Calculated properties

We ran OFR2 on the (100) face of gallium(II) oxide (GaO) (Immm, No. 71) (9.8 Å film) and found that its EA is 3.89 eV. We ran PBEsol on Ta substituting for Nb in NbPt5Pd2 (I4/mmm) (1 in 5) and found that its substitutional energy is -0.27 eV. We ran EAM (force field) on an Ag4Al3(010) slab (Cm, No. 8) (5.9 Å film) and found that its surface energy γ is 1.11 J/m2. When a neutral S vacancy (site 1 of 3) in NbW3S6Se2 (P-6m2) (36-atom cell) is calculated with r²SCAN+rVV10, the mean radial displacement of the defect's first coordination shell (positive outward) is -0.024 Å and the largest atomic shift in the host crystal is 0.050 Å.